First-principles data

We ran transition-state theory on r2SCAN+rVV10 on the reaction N-H* + Ru(tmm)(CO)3 → N-Ru(CO)3(tmm·H)* (Ru(tmm)(CO)3 = tricarbonyl(trimethylenemethane)ruthenium) at a full inhibitor layer of acetic acid (bound by AcOH + NH2* → C2H3O2* + NH3; 4.3 per nm²) on amorphous Si3N4 with surface densities of 4.3 NH2 and 4.3 NH per nm² (in-plane cell area 1.16 nm², pressure of the gas 10 Pa) (remark: not checked against measurements; its edge-sharing tetrahedra may be unusually reactive; one patch of a glass that a learned potential made; other bonds change too; the slab has a lower form; with estimated vibrations) and found that its log10(ν / s⁻¹) of the reaction out of the adsorbed state at 250 °C is 13.2 and its log10 of the first-order rate constant for reaction of the adsorbed species, in s⁻¹, at 250 °C is -11.7.
We ran transition-state theory on r2SCAN+rVV10 on the reaction Ru(EtCp)(dmpd) → Ru(EtCp)* + dmpd* (Ru(EtCp)(dmpd) = (2,4-dimethylpentadienyl)(ethylcyclopentadienyl)ruthenium) at a full inhibitor layer of butanal (bound by butanal → C4H7O* + ½ H2; 5.6 per nm²) on bare TiN(100) slab (in-plane cell area 1.78 nm², pressure of the gas 10 Pa) (remark: not checked against measurements; a surface atom is drawn up, over an unknown barrier; from a constrained structure, not a true saddle; the inhibitors move aside, over an unknown barrier; with estimated vibrations) and found that its log10(ν / s⁻¹) of the reaction out of the adsorbed state at 250 °C is 13.6 and its log10 of the first-order rate constant for reaction of the adsorbed species, in s⁻¹, at 250 °C is -59.6.
We ran transition-state theory on r2SCAN+rVV10 on the reaction HfCp(OMe)3 → C8H13HfO3* + H* (by C-H scission; HfCp(OMe)3 = (cyclopentadienyl)trimethoxohafnium) at a full inhibitor layer of butanethiol (bound by BuSH → C4H9* + S* + ½ H2; 2.7 per nm²), less one molecule per cell, on bare W(110) (1.48 nm² cell, gas at 10 Pa) (remark: not checked against measurements; with estimated vibrations) and found that its log10(ν / s⁻¹) of the reaction out of the adsorbed state at 250 °C is 7.1, its log10 of the first-order rate constant for reaction of the adsorbed species, in s⁻¹, at 250 °C is 10.5, its log10(k_−1/s⁻¹) for the reverse step at 250 °C is -1.0 and its log10 of the reactive uptake coefficient at 250 °C is 0.0.
When the reaction Ru(C5H5)* + H2 → RuH(C5H5)* + H* (with that H on an atom that held the fragment) on amorphous SiO2 with 4.1 OH per nm², carrying the product of O-H* + RuCp2 → O-Ru(C5H5)* + CpH (1.45 nm² cell, gas at 10 Pa) is calculated with transition-state theory on r2SCAN+rVV10 (remark: not checked against measurements; one patch of a glass that a learned potential made; the precursor's own reaction is doubtful; the slab has a lower form), the log10(ν / s⁻¹) of the reaction out of the adsorbed state at 250 °C is 12.6 and the log10 of the first-order rate constant for reaction of the adsorbed species, in s⁻¹, at 250 °C is 4.6.
When the reaction [C6H5N]H* + AlMe2(OiPr) → [C6H5N]AlMe(OiPr)* + CH4 (AlMe2(OiPr) = isopropoxodimethylaluminium) at a full inhibitor layer of aniline (bound by aniline + OH* → C6H6N* + H2O; 4.5 per nm²), less one molecule per cell, on amorphous Al2O3 with 7.2 OH per nm² (1.11 nm² cell, gas at 10 Pa) is calculated with transition-state theory on r2SCAN+rVV10 (remark: not checked against measurements; one patch of a glass that a learned potential made; the slab has a lower form; with estimated vibrations), the log10(ν / s⁻¹) of the reaction out of the adsorbed state at 250 °C is 13.1 and the log10 of the first-order rate constant for reaction of the adsorbed species, in s⁻¹, at 250 °C is 3.6.
When the reaction [C2H3O2]* + Ru(EtCp)2 → EtCp* + [C2H3O2]Ru(EtCp)* (Ru(EtCp)2 = bis(ethylcyclopentadienyl)ruthenium) at a full inhibitor layer of acetic acid (bound by AcOH + OH* → C2H3O2* + H2O; 6.7 per nm²), less one molecule per cell, on amorphous HfO2 with 6.7 OH per nm² (1.19 nm² cell, gas at 10 Pa) is calculated with transition-state theory on r2SCAN+rVV10 (remark: not checked against measurements; from a constrained structure, not a true saddle; one patch of a glass that a learned potential made; with estimated vibrations), the log10(ν / s⁻¹) of the reaction out of the adsorbed state at 250 °C is 12.5 and the log10 of the first-order rate constant for reaction of the adsorbed species, in s⁻¹, at 250 °C is -31.4.
We ran transition-state theory on r2SCAN+rVV10 on the reaction Hf(OtBu)4 → Hf(OtBu)3* + OtBu* (Hf(OtBu)4 = tetrakis(tert-butoxo)hafnium) at a full inhibitor layer of acetylacetone (enol) (bound by Hacac → C5H7O2* + ½ H2; 2.5 per nm²) on bare ruthenium(0001) (in-plane cell area 1.57 nm², pressure of the gas 10 Pa) (remark: not checked against measurements; an unconfirmed saddle; the inhibitors move aside, over an unknown barrier; with estimated vibrations) and found that its log10(ν / s⁻¹) of the reaction out of the adsorbed state at 250 °C is 11.8 and its log10 of the first-order rate constant for reaction of the adsorbed species, in s⁻¹, at 250 °C is -8.3.
We ran transition-state theory on r2SCAN+rVV10 on the reaction N-H* + Si2H6 → N-SiH2(SiH3)* + H2 on amorphous Si2N2O (1.7 NH2/nm², 3.4 OH/nm², 3.4 NH/nm²) (in-plane cell area 1.18 nm², pressure of the gas 10 Pa) (remark: this method missed its lab check on sticking probabilities; its edge-sharing tetrahedra may be unusually reactive; one patch of a glass that a learned potential made; the slab has a lower form; with estimated vibrations) and found that its log10(ν / s⁻¹) of the reaction out of the adsorbed state at 250 °C is 10.9 and its log10 of the first-order rate constant for reaction of the adsorbed species, in s⁻¹, at 250 °C is -3.4.
When the reaction HfCp(NMe2)3 → C11H22HfN3* + H* (by C-H scission; HfCp(NMe2)3 = (cyclopentadienyl)tris(dimethylamido)hafnium) at a full inhibitor layer of 1-octanethiol (bound by OctSH → C8H17S* + ½ H2; 6.1 per nm²) on bare copper(111) (in-plane cell area 1.48 nm², pressure of the gas 10 Pa) is calculated with transition-state theory on r2SCAN+rVV10 (remark: not checked against measurements; a structure isn't fully relaxed; a surface atom is drawn up, over an unknown barrier; from a constrained structure, not a true saddle; its electronic state is in doubt; with estimated vibrations), the log10(ν / s⁻¹) of the reaction out of the adsorbed state at 250 °C is 12.7 and the log10 of the first-order rate constant for reaction of the adsorbed species, in s⁻¹, at 250 °C is -35.6.